Computed values

Task: estimate the r2SCAN result for Ga diffusion by exchange with a vacancy in zirconium (P6_3/mmc) (replacing zirconium, with a zirconium-site vacancy as its partner).
Answer: local magnetic moment on Ga in the most stable configuration 0 Bohr magnetons, ground-state relaxation volume -20.9 Å^3 and minimum Ga-Zr distance in the ground state 3.04 Å